Calculated properties

PBE0-D3(BJ)/SMD//B3LYP-D4 gives the cleavage by F⁻ with NH<sub>4</sub>⁺ of the Si–N bond of Si(OSiH<sub>3</sub>)<sub>2</sub>(NH<sub>2</sub>)–NHSiH<sub>3</sub>, a silicon oxynitride cluster, in aqueous medium (3 further explicit waters, etchant at 1 mol/L, its parts already together, associative path) (remark: this method missed its lab check; ωB97M-V's Si-N barriers are far below those from measured etch rates) an overall free-energy barrier ΔG‡ (25 °C, largest climb from the reactants or any earlier minimum) of 47.7 kJ mol⁻¹ and a decadic logarithm of the Eyring–Polanyi rate per bond in s⁻¹ at 25 °C with the pre-formed etchant complex at 1 mol dm⁻³ of 4.4.